Simulation summary

| Crystal | Symmetry | Theory | Remark | Result |
|---|---|---|---|---|
| HfPtAl | P-62c | r²SCAN | - | Al quadrupolar coupling constant C$_Q$ (absolute value) 3.76 MHz; highest Al NQR frequency 1.09 MHz |
| La$_2$Ag$_3$ZnAl$_4$ | P-4m2 | r²SCAN | metallic, and in good metals electrons carry most of the heat | K/G 2.10; longitudinal acoustic velocity 4.67 km s⁻¹; speed of sound (transverse waves) 2.52 km s⁻¹; average acoustic velocity 2.81 km s⁻¹; Debye characteristic temperature 303 K; minimum lattice thermal conductivity κ$_{min}$ 0.71 W/m-K |
| RuRh$_2$Pt | R-3m | r²SCAN | - | interband contribution to ε$_2$ at 3 eV 17; interband contribution to ε$_2$ at 5 eV 4.3 |
| LaTiO$_3$ | R-3c | r2SCAN+U | - | electron effective mass 1.50 m_0 |